DFT results

amorphous Ti0.9Al0.1O1.19N0.51 on top of GaN by r2SCAN with hybrid band edges (remark: a learned potential made the glass) → hole barrier -0.18 eV